Formula; Symmetry; Case; Theory; Remark; Mean electron effective mass [m_e]
AlRhF6; R-3, rhombohedral; -; PBEsol; -; 4.60
half-Heusler YNiBi; F-43m; at 8 GPa; WC; doubtful: the gap is so narrow that the bands may be inverted; 0.68
KRbAl2O4; I-4, tetragonal; -; r²SCAN+D3(BJ); -; 0.41
CsBeAs; P4/nmm, tetragonal; -; PBEsol; doubtful: two programs disagree under PBEsol; 0.17
Zr2PtSe3STe2; Cm; -; r²SCAN+D3(BJ); doubtful; 1.67
Sr4In6O12Te; I-43m, cubic; -; MGGAC; -; 0.44
Na2CdCl2Br2; I4/mmm, tetragonal; -; SOGGA; -; 0.39
ZrGeO4; Pmn21, orthorhombic; -; r2SCAN; -; 0.43